Compound	Space group	System	Functional	Remark	ΔE_sub [eV]
orthorhombic CrB (chromium boride)	Cmcm	substitutional tungsten impurity at the chromium site (W_Cr), substitution level 1/12	AM05	doubtful: it includes the strain energy of another functional's geometry	0.47
hexagonal WMoS4 (tungsten molybdenum sulfide)	P-6m2	substitutional rhenium impurity at the molybdenum site (Re_Mo), substitution level 1/4	SevenNet-0+D3(BJ) (machine-learned potential)	-	1.67
tetragonal K2TaNbO6 (potassium tantalum niobium oxide)	P4/mmm	substitutional zirconium impurity at the tantalum site (Zr_Ta), substitution level 1/4	GGA-PBEsol	-	1.01
Ni8GeSi3	Pm	Ti substituting for Ni (site 5 of 8), 1 in 16	GGA-PBEsol	-	0.48